DFT results

crystal, system, theory, remark, result
nitrogen at a Σ7 (321)[-111] symmetrical tilt grain boundary in face-centered cubic copper, "interstitial, 4.18 solute atoms per nm²", r2SCAN + Landauer transport, this method missed its lab check on pure metals' clean boundaries; may not be converged, RA_doped − RA_clean 0.718 fΩ m²; specific resistance 0.875 fΩ m²; mean electron reflection probability 50.0 %; Landauer G/A 0.5716 ×10¹⁵ S/m²
tungsten occupying aluminum sites at a Σ7 (321)/[-111] symmetrical tilt boundary in RuAl with the CsCl structure, 1.0 solute atoms per nm², LAK + Landauer transport, the same calculation in r2SCAN missed its lab check on pure metals' clean boundaries; the solute hardly binds there; the solute's site lies off the boundary plane; may not be converged, RA_doped − RA_clean 0.28 fΩ m²; specific resistance 1.46 fΩ m²; mean electron reflection probability 66.6 %; Landauer G/A 0.4564 ×10¹⁵ S/m²
interstitial O at the Σ27 35.4° asymmetric GB (1 -4 1)/(-11 -4 5) in fcc Ir, "site ranked 1 of 123 from the most stable by a learned potential, 1.06 solute atoms per nm²", LAK + Landauer transport, the same calculation in r2SCAN missed its lab check on pure metals' clean boundaries, RA_doped − RA_clean 0.040 fΩ m²; specific resistance 0.689 fΩ m²; average reflection probability R for electrons incident from the (1 -4 1) grain 58.4 %; average reflection probability R for electrons incident from the (-11 -4 5) grain 57.6 %; Landauer G/A 0.8414 ×10¹⁵ S/m²
Si at the Σ3 (111)[1-10] STGB in bcc W, "interstitial, 1.44 solute atoms per nm²", LAK + Landauer transport, the same calculation in r2SCAN missed its lab check on pure metals' clean boundaries; the functionals differ widely on the added resistance; may not be converged, RA_doped − RA_clean -0.040 fΩ m²; specific resistance 1.63 fΩ m²; mean electron reflection probability 54.6 %; Landauer G/A 0.3346 ×10¹⁵ S/m²
Sn-doped (21-31) twin boundary in hcp Ru, "substituting for Ru, 1.07 solute atoms per nm²", PBEsol + Landauer transport, the same calculation in r2SCAN missed its lab check on pure metals' clean boundaries; may not be converged, RA_doped − RA_clean 0.029 fΩ m²; specific resistance 0.795 fΩ m²; mean electron reflection probability 54.6 %; Landauer G/A 0.6860 ×10¹⁵ S/m²
Ru_Al at the Σ11 (113)[1-10] STGB in L1₂ Al3Sc, 0.9 solute atoms per nm², PBEsol + Landauer transport, the same calculation in r2SCAN missed its lab check on pure metals' clean boundaries; the solute hardly binds there; the solute's site lies off the boundary plane; may not be converged, RA_doped − RA_clean 0 fΩ m²; specific resistance 1.71 fΩ m²; mean electron reflection probability 49.6 %; Landauer G/A 0.2896 ×10¹⁵ S/m²
ruthenium at a Σ7 (321)[-111] symmetrical tilt grain boundary in face-centered cubic rhodium, "substituting for Rh, 3.7 solute atoms per nm²", LAK + Landauer transport, the same calculation in r2SCAN missed its lab check on pure metals' clean boundaries; may not be converged, RA_doped − RA_clean 0.040 fΩ m²; specific resistance 0.535 fΩ m²; mean electron reflection probability 55.4 %; Landauer G/A 1.036 ×10¹⁵ S/m²